{"formula": "tetragonal PbTiO3", "sg": "P4mm, no. 99", "xc": "r2SCAN+rVV10", "computed band gap E_g [eV]": 2.04}